Simulation summary

We ran PBEsol on a gallium dopant on a tantalum site (site 1 of 2) in β-BiTaO₄ (1 of 4 replaced) and found that its lattice constant a is 5.381 Å, its lattice constant b is 7.608 Å, its lattice constant c is 7.629 Å, its mean distance from the doped site to its 6 nearest neighbours is 2.003 Å and its change in volume per atom is -4.603 %.

When Ti₈Ga₄CN₃ [P3̄m1, no. 164] is calculated with r2SCAN, the lattice constant a is 3.022 Å and the lattice constant c is 26.53 Å.

When RuIr₃ [C2/m, no. 12] is calculated with r2SCAN, the lattice constant a is 5.415 Å, the lattice constant b is 5.410 Å and the lattice constant c is 8.119 Å.

When Co substituting for Ni (site 3 of 3) in Ba6Ni5O15 [R32] (1 in 5) is calculated with r2SCAN, the lattice constant a is 9.941 Å, the lattice constant c is 12.69 Å, the mean distance from the doped site to its 6 nearest neighbours is 1.895 Å and the change in volume per atom is -0.132 %.

When an arsenic dopant on a sulfur site (site 4 of 4) in W₂SnS₄Se₂ [P1, no. 1] (1 of 16 replaced) is calculated with r2SCAN+rVV10, the lattice constant a is 3.364 Å, the lattice constant b is 6.485 Å, the lattice constant c is 9.341 Å and the change in volume per atom is 1.747 %.

We ran PBEsol on rock-salt AgF [Fm-3m] and found that its lattice constant a is 4.889 Å, its density is 7.213 g/cm³, its mean distance to the nearest neighbour is 2.444 Å and its shortest distance between two atoms is 2.444 Å. Experiment gives it a = 4.92 Å (rocksalt, 298 K) and a density of 7.076 g/cm³ (293 K).

When Ga6AlAs5Sb2 [P1] is calculated with r2SCAN, the lattice constant a is 4.105 Å, the lattice constant b is 4.107 Å and the lattice constant c is 23.64 Å.

When Zr substituting for Cd in zinc-blende CdTe [F-43m] (1 in 16) is calculated with r2SCAN, the lattice constant a is 6.576 Å, the mean distance from the doped site to its 4 nearest neighbours is 2.867 Å and the change in volume per atom is 0.884 %.